First-principles data

vdW-DF2 run on rhombohedral NiBr3 in No. 167 finished: mean atomic volume = 26.0 Å³ per atom